DFT results

We ran r²SCAN on SrNb4O6 [No. 123] and found that its magnetization M is 0.00 μB per atom.

We ran r2SCAN+rVV10 on GdAuTe2 [No. 113] (remark: the magnetic order is undecided) and found that its magnetization M is 0.00 μB per atom.

When Lu3Co2Ge7 [No. 65] is calculated with r²SCAN, the bulk modulus B is 108 GPa.

When W3O8 [Pbam] is calculated with r2SCAN+U, the heat of formation is -2.14 eV per atom. Measurements on W3O8 (phase not stated) find a formation enthalpy of -2232.2 kJ/mol (298 K).

When BeZnSi2As4 [No. 82] is calculated with r²SCAN, the largest principal value of the r2SCAN BTE lattice thermal conductivity tensor at 300 K is 40.51 W/m-K.

We ran r2SCAN with independent particles and HSE06's gap on Cu2ZnGeSe2S2 [No. 31] (gap: HSE06, wavelength: 589, thickness: 500) and found that its polarization anisotropy of the absorption onset is 0.23 eV, its optical absorption coefficient α at 589 nm is 4.65 per μm, its photovoltaic efficiency limit for an absorber thickness of 500 nm is 27.3 % and its IPA optical dielectric constant is 7.42.

When Pr2CuFeO6 [No. 14] is calculated with r2SCAN+U (remark: without scattering by spins), the BTE-calculated LTC along the a axis at 300 K using r2SCAN+U is 5.81 W/m-K, the lattice thermal conductivity along the b axis at 300 K (BTE, r2SCAN+U) is 4.40 W/m-K, the κL along c at 300 K (r2SCAN+U, phonon BTE) is 5.53 W/m-K, the lattice thermal conductivity along the most conductive direction at 300 K (BTE, r2SCAN+U) is 5.82 W/m-K and the r2SCAN+U BTE mean phonon thermal conductivity at 300 K neglecting phonon-isotope scattering is 5.18 W/m-K.

We ran r²SCAN on Ti4AlC3 [No. 194] and found that its heat of formation is -0.91 eV per atom.

When Hf2PtCu [No. 11] is calculated with r²SCAN, the magnetization M is 0.00 μB per atom.

When the BaZnO2 (0001) surface [No. 152] is calculated with r²SCAN, the surface formation energy is 0.92 J m-2.

We ran AMSET without the carriers' screening of phonons (r2SCAN's bands fitted to HSE06's, with spin-orbit coupling) on Cu2Ga2Se3S [No. 5] and found that its AMSET carrier mobility at an n-type doping level of 10¹⁹ cm⁻³ and T = 600 K is 185 cm² V⁻¹ s⁻¹.

We ran r²SCAN on the Pm2Ag (103) surface [No. 123] and found that its work function is 3.18 eV.